Simulation summary

Q: What does DFT-r2SCAN give for C migration by the interstitial mechanism in Cu in Fm-3m (at the highest saddle for diffusion in three dimensions, C next to 6 Cu)?
A: The lower C vibrational frequency ħω normal to the jump path in a rigid host lattice is 41 meV and the upper local-mode energy ħω_⊥ of carbon transverse to the path (frozen host) is 111 meV.